First-principles data

Formula & Space group & System & Functional & Maximum first-shell Lu–neighbour separation r$_{max}$ [Å] & Average lateral strain [%] \\
\hline
Lu1 O4 Ta1 & P2/c, monoclinic & under uniaxial strain of +2.4% in the [010] direction & HSE06 & 3.104 & -0.478 \\